{"formula": "Co2AgAl4", "sg": "R-3m", "case": "(11-20) surface, 4.2 Å film", "xc": "PBEsol+SOC", "work function φ [eV]": 4.3}
{"formula": "HfZrTi₂As₂(1 0 0) slab", "sg": "I4mm", "case": "3.7 Å film", "xc": "HSE06 hybrid DFT", "work function φ [eV]": 3.7}
{"formula": "CrAl₃(0001) slab", "sg": "P6₃/mmc", "case": "9.1 Å film", "xc": "HSE06 hybrid DFT", "remark": "doubtful", "work function φ [eV]": 4.3}
{"formula": "Cs₂NiPo₂(0 1 0) slab", "sg": "Immm", "case": "12.6 Å film", "xc": "DFT (PBEsol)", "work function φ [eV]": 3.3}
{"formula": "PtCuGa₄(1 0 1) slab", "sg": "P4/mmm", "case": "6.7 Å film", "xc": "HISS+SOC", "remark": "doubtful", "work function φ [eV]": 4.4}
{"formula": "MgScZr2", "sg": "P4mm", "case": "(110) surface, 8.9 Å film", "xc": "MVS", "work function φ [eV]": 3.6}
{"formula": "Sc₃RhCo₂Ge₃(0 1 0) slab", "sg": "Amm2", "case": "22.1 Å film", "xc": "DFT (PBEsol)", "work function φ [eV]": 3.7}
{"formula": "YAuSi(11-20) slab", "sg": "P-6m2", "case": "6.4 Å film", "xc": "r2SCAN meta-GGA", "work function φ [eV]": 4.2}
{"formula": "Hf₂CuZn₆(10-10) slab", "sg": "P-3m1", "case": "9.2 Å film", "xc": "HSE06 hybrid DFT", "work function φ [eV]": 3.9}
{"formula": "PdNi₂P", "case": "(010) thin film, about 8 Å thick (on the ordered crystal's own axes)", "xc": "DFT (PBEsol)", "work function φ [eV]": 4.8}
{"formula": "Rh₂In₂Sn(10-10) slab", "sg": "P-3m1", "case": "11.5 Å film", "xc": "HISS+SOC", "work function φ [eV]": 4.5}
{"formula": "HfMoSn2Se8", "case": "sheet", "xc": "HSE06 hybrid DFT", "work function φ [eV]": 5.7}
{"formula": "Au3In4Sb2", "sg": "Immm", "case": "(100) surface, 9.3 Å film", "xc": "optB88-vdW", "work function φ [eV]": 4.2}
{"formula": "HfVS₂Se₂", "sg": "C2/m", "case": "two-dimensional crystal, 2 layers", "xc": "r2SCAN+D3(BJ)", "work function φ [eV]": 6.0}
{"formula": "Ru₅Rh(1 0 0) slab", "sg": "C2/m", "case": "4.7 Å film", "xc": "DFT-LDA", "work function φ [eV]": 4.7}
{"formula": "EuHgPb(10-10) slab", "sg": "P6₃mc", "case": "4.3 Å film", "xc": "HSEsol", "work function φ [eV]": 3.7}
{"formula": "ZrRhCuIn", "case": "(110) thin film, about 9 Å thick, with Co for the outermost Cu", "xc": "HSE06 hybrid DFT", "work function φ [eV]": 4.0}
{"formula": "Ag2In2Sn", "sg": "P4/mbm", "case": "(101) surface, 9.1 Å film", "xc": "r2SCAN+SOC", "work function φ [eV]": 4.1}
{"formula": "V₅Mo₄Rh(1 1 0) slab", "sg": "P4/mmm", "case": "6.4 Å film", "xc": "DFT (PBEsol)", "work function φ [eV]": 4.8}
{"formula": "In₂Se(0001) slab", "sg": "P-3m1", "case": "11.1 Å film", "xc": "rMS-RPBEl", "work function φ [eV]": 3.4}
{"formula": "Ti₃InN(1 0 0) slab", "sg": "C2/m", "case": "4.4 Å film", "xc": "WC", "work function φ [eV]": 3.6}
{"formula": "MgPb₄S₄Se(1 0 0) slab", "sg": "Imm2", "case": "6.1 Å film", "xc": "DFT-LDA", "work function φ [eV]": 4.2}
{"formula": "LaZnAsN(11-20) slab", "sg": "P6₃mc", "case": "4.0 Å film", "xc": "GAM", "work function φ [eV]": 3.9}
{"formula": "Y₃Rh₂NiIn₃(10-10) slab", "sg": "P-62m", "case": "6.4 Å film", "xc": "r2SCAN meta-GGA", "work function φ [eV]": 3.2}
{"formula": "LaNiGe(11-20) slab", "sg": "P6₃/mmc", "case": "6.2 Å film", "xc": "DFT-LDA", "work function φ [eV]": 3.6}
{"formula": "Ni₂SnSb(1 0 0) slab", "sg": "Pbcm", "case": "7.9 Å film", "xc": "DFT (PBEsol)", "work function φ [eV]": 4.6}
{"formula": "BeZnGe₂As₄(1 0 0) slab", "sg": "I-42m", "case": "5.5 Å film", "xc": "DFT (PBEsol)", "remark": "doubtful", "work function φ [eV]": 4.7}
{"formula": "Cu₂ZrS₃", "case": "arsenic atom occupying a sulfur lattice site (As_S) (next to 2 Cu and 2 Zr) in a sheet, 1 in 18", "xc": "DFT (PBEsol)", "remark": "doubtful", "work function φ [eV]": 5.5}
{"formula": "Nb3CN2", "sg": "P21", "case": "(010) surface, 15.6 Å film", "xc": "DFT (PBEsol)", "work function φ [eV]": 3.5}
{"formula": "MoO₂(1 1 1) slab", "sg": "Fm-3m", "case": "8.5 Å film", "xc": "DFT (PBEsol)", "remark": "doubtful", "work function φ [eV]": 4.7, "measured": "MoO2 (P21/c): work function 5.9 eV (photoemission spectroscopy)"}
{"formula": "Y₂ZnSn(0 1 0) slab", "sg": "P2₁/m", "case": "8.4 Å film", "xc": "HSE06 hybrid DFT", "work function φ [eV]": 3.2}
{"formula": "In₃GaAs₂Sb₂(1 0 0) slab", "sg": "C2/m", "case": "13.4 Å film", "xc": "DFT (PBEsol)", "work function φ [eV]": 4.0}